Computed values

formula & symmetry & case & method & remark & result \\
\hline
2H-AlN & - & Y-for-Al substitution paired with a vacant N site (Y_Al–Va_N), charge -1, spin 1, about Cs symmetry, nucleus: Al with 4 N at 1.86 to 1.90 Å, 5.32 Å from the atom with the most spin, mean of 2 alike & DD-PBE0 on HSE06 geometries & the ground state is unsure & quadrupole coupling eQVzz/h of ²⁷Al 2.29 MHz; net spin on the atom (in its Voronoi cell) 0.011 electrons \\
otherwise H-covered Si(110) & - & band of the rock of GeH3 bonded to Ge (mixed with the motion of the slab's own bonds; one mode per cell) at the reacting site after the step Ge2H6(g) → Ge2H5* + H* (at two bonded surface atoms (bare Si and bare Si)), 1.3 nm² cell & r2SCAN+rVV10 & not checked against measurements; the product may have lower forms & infrared intensity (per cell, field normal to the surface) 8.7 km/mol \\
H interstitial near the amorphous Al2O3/amorphous SiO2 interface & - & d = 1.5 Å from interface 1 into a-Al2O3, bonding: 1 O (q = +1), 2 Al (q = -1) & HISS & one site in one model; a metastable level in HSE06; the H stays a proton, with its electrons on the stack's own atoms; its depth differs with its charge; the same calculation in HSE06 missed its lab check & transition level above valence band of amorphous Al2O3 (+1/0) 6.17 eV; transition level above valence band of amorphous Al2O3 (0/-1) 2.79 eV \\
initially bare Cu(111), then modified (added O: 1.5 per nm²) & - & recoil ejection of CuO from the surface, kick along the outward normal to the group CuO as a whole with ligands that it shared with its neighbours, which has 9 Cu-Cu and 2 O-Cu bonds to the surface and whose Cu lies 1.09 Å below the highest atom, 0.66 nm² cell at 0 K & r2SCAN & this method missed its lab check on differences between elements' cohesive energies & frozen-atom removal energy (to take neutral CuO far away with every atom frozen) 6.33 eV \\
HfZrO4 & Pc & La-for-Zr substitution paired with a W-for-Hf substitution (La_Zr–W_Hf), polar orthorhombic phase, Hf and Zr in alternate (001) planes, charge -1, spin 1, about C1 symmetry, nucleus: Zr with 7 O at 2.04 to 2.25 Å, 3.43 Å from the atom with the most spin & PBEsol on HSE06 geometries & hardly checked against measurements for such a metal; the isotropic part lacks core polarization & axial ⁹¹Zr hyperfine coupling b (A∥ = a + 2b) -0.30 MHz \\
amorphous In-Ga-Zn oxide (In:Ga:Zn = 5:1:6) & - & Ga atom (neighbours O at 1.85, 1.86 and 1.91 Å; H at 1.55 Å; nearest metal Zn at 2.96 Å; 1.55 Å from the defect) at an O vacancy holding two H (charge 0; as one H on metal and a hydroxyl; the missing O was bonded to 2 In and 1 Ga; nearest metals Ga at 1.9 Å, In at 2.3 Å, In at 2.5 Å, Zn at 3.2 Å and Zn at 3.8 Å) & LAK on r2SCAN geometries & such values missed their lab check; a learned potential made the glass; it may ionize in a larger cell & quadrupole coupling C_Q of ⁷¹Ga -26.0 MHz; field-gradient asymmetry η 0.35 \\
HCl(aq) + In(OH)2(NHInF2(H2O))(H2O)(aq) → In(OH)2(NH2)(H2O)(aq) + InF2Cl(H2O)(aq) & - & 1 mol dm⁻³ in pure water, undissociated forms, no explicit solvent & ωB97M-V/SMD//B3LYP-D4 & checked against only a few measurements & Gibbs energy of reaction at 25 °C -70.4 kJ/mol; electronic energy of reaction -60.1 kJ/mol \\
C & Fd-3m & Co substituting for C at the Lomer dislocation, Burgers vector 1/2⟨110⟩, line along ⟨110⟩, glide plane (001), core structure: 5/7 ring, one defect per 10.1 Å of line & r2SCAN & this method missed its lab check in Si; the crystal between the cell's cores is strongly sheared & binding energy to the dislocation (positive if they attract, Fermi level at mid-gap, charge -1 at the core and 0 in the bulk) 5.01 eV; binding energy to the dislocation (positive if they attract, charge +1) 3.45 eV; binding energy to the dislocation (positive if they attract, charge 0) 4.84 eV; binding energy to the dislocation (positive if they attract, charge -1) 5.78 eV; binding energy to the dislocation (positive if they attract, charge -2) 6.49 eV \\
Si-Ge bond breaking by HF(aq) in SiGe modeled as a Si(GeH3)(OH)2-GeH3 cluster & - & 1 extra explicit H2O, 1 M etchant, associative mechanism & ωB97M-V/C-PCM//B3LYP-D4 & this method missed its lab check & Gibbs energy of the reactant complex relative to the separated reactants (25 °C) 23.1 kJ/mol; Gibbs energy of the first transition state relative to the separated reactants (Si-F forms and 2 H transfers, 25 °C) 83.2 kJ/mol; Gibbs energy of the intermediate relative to the separated reactants (adduct, 25 °C) 55.0 kJ/mol; Gibbs energy of the second transition state relative to the separated reactants (Si-Ge breaks and H transfer, 25 °C) 85.1 kJ/mol; Gibbs energy of the product complex relative to the separated reactants (25 °C) -97.8 kJ/mol \\
As dangling bond with one As, one Ga and one In back-bond near the Al2O3/As-terminated In0.5Ga0.5As(001) interface & - & 1.3 Å into the In0.5Ga0.5As from interface 1, the upper As-terminated (001) face of In0.5Ga0.5As against Al2O3, total charge 0, reaction: As-H + NH3 → As-NH2 + H2 & r2SCAN+rVV10 + transition-state theory with a kT/h prefactor & one path at one site in one model; may include a change elsewhere in the stack; not checked against measurements & log10 of the zero-point-corrected forward rate per second (at 125 °C) -12.4; log10 of the zero-point-corrected forward rate per second (at 400 °C) -1.8; log10 of the zero-point-corrected reverse rate per second (at 125 °C) -0.7; log10 of the zero-point-corrected reverse rate per second (at 400 °C) 5.1 \\
WSi2 & I4/mmm & one S atom captured by the W monovacancy & PBEsol on rescaled r2SCAN geometries & not checked against measurements & log10 of the vacancies per host atom needed to trap half of the S (100 °C) -67.4; log10 of the vacancies per host atom needed to trap half of the S (400 °C) -37.8; log10 of the vacancies per host atom needed to trap half of the S (800 °C) -24.0 \\
SiO2 film on a relaxed Si0.75Ge0.25(001) substrate & - & O atom (bonded to 2 Si at 1.61 to 1.69 Å with an angle of 116°; 3.0 Å from the defect's centre; 0.4 Å into the amorphous SiO2 from the interface) at a Ge dangling bond (backed by two Si and one Ge) (charge -1; 1.0 Å into the Si0.75Ge0.25 from the interface) in a stack & PBEsol ΔSCF on HSE06 geometries & atoms' shifts narrowly missed their lab check; one small model of the interface; the alloy is an ordered stand-in & core-level O 1s binding-energy shift (relative to the same atom without the defect) -0.50 eV; initial-state part of the O 1s shift (relative to the same atom without the defect) -0.47 eV; final-state (screening) part of the O 1s shift (relative to the same atom without the defect) -0.03 eV \\
MoN & Pnma & V impurity, element-rich limits at μ_i = μ_i(pure element) or where a vacancy formation energy reaches zero, other compounds neglected & optB86b-vdW on r2SCAN geometries & the same calculation in r2SCAN missed its lab check; the perfect host can distort, which makes this less sure; this route is in doubt & equilibrium activation energy of diffusion by Mo vacancies, from its most stable site (Mo-rich) 3.62 eV; equilibrium activation energy of diffusion by Mo vacancies, from its most stable site (N-rich) 2.55 eV \\
Ti2AlN & P63/mmc & Be interstitial defect (Be_i) & optB86b-vdW on r2SCAN geometries & not checked against measurements & solution energy (against bulk Be) 1.08 eV \\
gas-phase ion-pair formation e⁻ + SeCl(NHtBu) → Se(NHtBu)⁺ + Cl⁻ + e⁻ & - & - & B2GP-PLYP-D3(BJ)//ωB97X-D3(BJ) & not checked against measurements & thermochemical threshold energy at 0 K 6.63 eV \\
adsorbate-free W(110) & - & C atom (in C5H7O2; bonded to H and 2 C, and to W of the surface) of the adsorbed product of the step Cu(acac)2 → Cu(acac)* + acac*, at a coverage of 0.88/nm² & PBEsol ΔSCF on r2SCAN+rVV10 geometries & its lab check passed, but had no case like this; the product may have lower forms & core-level C 1s binding energy (from the Fermi level, calibrated to one measured line) 284.32 eV \\